Simulation summary

Crystal  Symmetry  System  Functional  Remark  ε(−/3−) − Ev [eV]
monoclinic HfO2  P21/c  C on O's site next to interstitial Li  DFT (r2SCAN)  at or just beyond a band edge in HSE06  5.02